Computed values

r2SCAN+rVV10 predicts that C12H28N6NiS2 in #2 has a Nv at 300 K of 1.9e+20 cm^-3, an energy offset ΔE to the next same-spin valence band of 0.24 eV and a separation of the valence-band edges of the two spin channels of 0.44 eV.

r2SCAN+U gives Mn2AgLiCl6 in #146 a Nv at 300 K of 2.6e+20 cm^-3, an energy offset ΔE to the next same-spin valence band of 0.00 eV and a separation of the valence-band edges of the two spin channels of 0.06 eV.

r2SCAN+U gives PbCo3(CO3)4 in R32 a Nv at 300 K of 1.3e+20 cm^-3, an energy offset ΔE to the next same-spin valence band of 0.10 eV and a separation of the valence-band edges of the two spin channels of 0.11 eV.

r2SCAN+U predicts that Cr2O5 in #19 has a Nv at 300 K of 1.9e+20 cm^-3, an energy offset ΔE to the next same-spin valence band of 0.00 eV and a separation of the valence-band edges of the two spin channels of 1.06 eV.

r²SCAN gives RbEuMo2O8 in P4/nnc a Nv at 300 K of 4.4e+20 cm^-3, an energy offset ΔE to the next same-spin valence band of 0.00 eV and a separation of the valence-band edges of the two spin channels of 0.13 eV.

r2SCAN+U+rVV10 gives TiCaRbCl6 in #15 a Nv at 300 K of 4.7e+20 cm^-3, an energy offset ΔE to the next same-spin valence band of 0.00 eV and a separation of the valence-band edges of the two spin channels of 1.87 eV.

r2SCAN+U predicts that CrTaMoO6 in C2/c has a Nv at 300 K of 1.3e+20 cm^-3, an energy offset ΔE to the next same-spin valence band of 0.04 eV and a separation of the valence-band edges of the two spin channels of 1.65 eV.

r2SCAN+U predicts that V3Rb2O8 in #100 has a Nv at 300 K of 4e+20 cm^-3, an energy offset ΔE to the next same-spin valence band of 0.00 eV and a separation of the valence-band edges of the two spin channels of 2.03 eV.

r²SCAN gives Cu2GdNaF8 in #97 a Nv at 300 K of 7.2e+20 cm^-3, an energy offset ΔE to the next same-spin valence band of 0.00 eV and a separation of the valence-band edges of the two spin channels of 0.19 eV.

r2SCAN+U gives BaMn(SeO4)2 in R-3 a Nv at 300 K of 5.3e+20 cm^-3, an energy offset ΔE to the next same-spin valence band of 0.01 eV and a separation of the valence-band edges of the two spin channels of 1.51 eV.

r²SCAN predicts that TiCuSrSe3 in #63 has a Nv at 300 K of 3.3e+20 cm^-3, an energy offset ΔE to the next same-spin valence band of 0.00 eV and a separation of the valence-band edges of the two spin channels of 0.27 eV.

r2SCAN+U predicts that MoSc2Na2O6 in #12 has a Nv at 300 K of 5.7e+19 cm^-3, an energy offset ΔE to the next same-spin valence band of 0.29 eV and a separation of the valence-band edges of the two spin channels of 1.85 eV.

r2SCAN+U predicts that neltnerite (Mn6CaSiO12) has a Nv at 300 K of 8.5e+19 cm^-3, an energy offset ΔE to the next same-spin valence band of 0.00 eV and a separation of the valence-band edges of the two spin channels of 1.22 eV.

r2SCAN+U predicts that Cs2RbWF6 in Fm-3m has a Nv at 300 K of 3.6e+21 cm^-3 and an energy offset ΔE to the next same-spin valence band of 0.00 eV.

r2SCAN+U predicts that PuPdNiO6 in #163 has a Nv at 300 K of 5.4e+20 cm^-3, an energy offset ΔE to the next same-spin valence band of 0.00 eV and a separation of the valence-band edges of the two spin channels of 0.87 eV.

r²SCAN predicts that Tl2PbCuN6O12 in #69 has a Nv at 300 K of 5.3e+19 cm^-3, an energy offset ΔE to the next same-spin valence band of 1.21 eV and a separation of the valence-band edges of the two spin channels of 0.20 eV.

r2SCAN+U predicts that AlCr2VO6 in R3 has a Nv at 300 K of 1e+21 cm^-3, an energy offset ΔE to the next same-spin valence band of 0.02 eV and a separation of the valence-band edges of the two spin channels of 1.07 eV.

r2SCAN+rVV10 predicts that C12H16CuN4O4 in #14 has a Nv at 300 K of 2.7e+20 cm^-3, an energy offset ΔE to the next same-spin valence band of 0.00 eV and a separation of the valence-band edges of the two spin channels of 0.33 eV.

r2SCAN+U gives CrCaLiF6 in #163 a Nv at 300 K of 3.7e+21 cm^-3, an energy offset ΔE to the next same-spin valence band of 0.00 eV and a separation of the valence-band edges of the two spin channels of 2.32 eV.

r2SCAN+rVV10 predicts that Ag3Cr(NH3)6(CN)6·2H2O in #2 has a Nv at 300 K of 6e+20 cm^-3, an energy offset ΔE to the next same-spin valence band of 0.75 eV and a separation of the valence-band edges of the two spin channels of 0.00 eV.

r²SCAN gives CoNi2Rb2S4 in #69 a Nv at 300 K of 2e+20 cm^-3, an energy offset ΔE to the next same-spin valence band of 0.67 eV and a separation of the valence-band edges of the two spin channels of 0.54 eV.

r2SCAN+U+rVV10 gives ZnMn3O7·3H2O in R-3 a Nv at 300 K of 6.7e+20 cm^-3, an energy offset ΔE to the next same-spin valence band of 0.00 eV and a separation of the valence-band edges of the two spin channels of 0.42 eV.

r2SCAN+rVV10 predicts that C18H28CoN14O2S2 in #2 has a Nv at 300 K of 5.1e+20 cm^-3, an energy offset ΔE to the next same-spin valence band of 0.06 eV and a separation of the valence-band edges of the two spin channels of 0.46 eV.

r2SCAN+U gives PbU3O8 in P-1 a Nv at 300 K of 2e+20 cm^-3, an energy offset ΔE to the next same-spin valence band of 0.18 eV and a separation of the valence-band edges of the two spin channels of 1.47 eV.

r²SCAN gives GdNaFr2F6 in #225 a Nv at 300 K of 2.2e+21 cm^-3, an energy offset ΔE to the next same-spin valence band of 0.00 eV and a separation of the valence-band edges of the two spin channels of 0.64 eV.

r²SCAN gives GaCrV in #107 a Nv at 300 K of 7.5e+19 cm^-3, an energy offset ΔE to the next same-spin valence band of 1.04 eV and a separation of the valence-band edges of the two spin channels of 0.50 eV.

r2SCAN+U predicts that InNi2BiO6 in #146 has a Nv at 300 K of 9.5e+20 cm^-3, an energy offset ΔE to the next same-spin valence band of 0.00 eV and a separation of the valence-band edges of the two spin channels of 0.01 eV.

r2SCAN+U+rVV10 predicts that K2NaVI6 in R-3 has a Nv at 300 K of 2.3e+19 cm^-3, an energy offset ΔE to the next same-spin valence band of 0.09 eV and a separation of the valence-band edges of the two spin channels of 0.04 eV.

r²SCAN predicts that NpBa2Rb3O6 in #12 has a Nv at 300 K of 8e+20 cm^-3, an energy offset ΔE to the next same-spin valence band of 0.50 eV and a separation of the valence-band edges of the two spin channels of 2.00 eV.

r2SCAN+rVV10 gives CrTlGeSe3 in #11 a Nv at 300 K of 2.3e+19 cm^-3, an energy offset ΔE to the next same-spin valence band of 0.51 eV and a separation of the valence-band edges of the two spin channels of 0.16 eV.

r2SCAN+U+rVV10 gives MoAgRbCl6 in #149 a Nv at 300 K of 1.8e+20 cm^-3, an energy offset ΔE to the next same-spin valence band of 0.00 eV and a separation of the valence-band edges of the two spin channels of 0.20 eV.

r2SCAN+U gives MnZnO3 in #148 a Nv at 300 K of 3.5e+20 cm^-3, an energy offset ΔE to the next same-spin valence band of 0.16 eV and a separation of the valence-band edges of the two spin channels of 0.42 eV.